Computed values

[HSE06] P4O6S (space group P2_1/c): calculated E_g^dir = 4.77 eV, bandgap calculated with spin–orbit coupling (SOC) = 4.60 eV
[HSE06] C8H14Cl4CuN4S2 (space group P-1): calculated E_g^dir = 2.01 eV
[r2SCAN+rVV10] In2Se2S (space group I4_1md): sulfur 3p band centre (filled states only, valence band top at zero) = -1.69 eV
[r2SCAN] Hf3V8Mo (space group P3m1): absorption cross section per unit volume of a small sphere in water from 400 to 700 nm = 9.8 μm²/μm³, absorption cross section per unit volume of a small sphere in water from 700 to 1350 nm = 3.4 μm²/μm³
[r2SCAN] Fe4Co (space group Fmmm): Fe 3d orbital occupancy per atom = 6.8, Fe 3d-band center vs. E_F (occupied states) = -2.42 eV, Co 3d orbital occupancy per atom = 7.7, Co 3d-band center vs. E_F (occupied states) = -2.97 eV
[r2SCAN+rVV10] CuSnSbSe3 (space group P2_1/m): calculated dE_g^dir/d ln V = 2.22 eV, bulk modulus B = 28.6 GPa
[r2SCAN+rVV10 shifted to the HSE06 gap] Li4I2BrCl (space group Pmn21): lowest photon energy with direct absorption coefficient α_dir ≥ 1 μm⁻¹ = 5.70 eV, calculated offset of the absorption onset above the band gap = 0.27 eV, lowest photon energy with direct absorption coefficient α_dir ≥ 10 μm⁻¹ = 6.42 eV, direct contribution to the absorption coefficient at 589 nm = 0.00 per μm, ideal solar cell efficiency for a 0.5 μm thick absorber with direct absorption only = 0.0 %
[r2SCAN] Sc3Mg2Rh (space group Cmmm): heat of formation = -0.38 eV/atom
[r2SCAN+U] Hg2MnF8 (space group C2/m): energy above the hull (EAH) = 6 meV/atom, density = 6.87 g/cm^3, formation enthalpy with spin-orbit coupling = -2.031 eV/atom
[r2SCAN] Al8BC5 (space group R-3m): shear elastic modulus = 87.9 GPa, Young's modulus = 223 GPa, Poisson's ratio = 0.27, density = 2.88 g/cm^3, bulk modulus B = 159 GPa, A_U = 0.45
[r2SCAN+rVV10] C16H13ClINO (space group P-1): calculated E_g = 2.94 eV
[r2SCAN] AuTi5N4 (space group R-3m): Au 5d partial density of states at the Fermi level per eV per Au atom = 0.15, Ti 3d partial density of states at the Fermi level per eV per Ti atom = 1.01, N 2p partial density of states at the Fermi level per eV per N atom = 0.15